Simulation summary

At the r2SCAN+U level, MnMgSi4O10 in No. 130 shows a formation energy of -2.94 eV per atom.
According to r²SCAN, Ru3Sr2O10 in No. 2 has a calculated direct-gap volume deformation potential aV of 0.96 eV, a logarithmic derivative of the magnetic moment with respect to volume of 0.89 and a hydrostatic bulk modulus of 61.7 GPa.
At the r2SCAN+U level, RbTl2Ni2F7 in I4/mmm shows a Ni–F nearest-neighbor distance of 1.97 angstrom, a Rb–F nearest-neighbor distance of 2.87 angstrom and a Tl–F nearest-neighbor distance of 2.87 angstrom.
At the r2SCAN+rVV10 level, TlK3Cs2Br6 in No. 12 shows a formation energy of -1.80 eV per atom.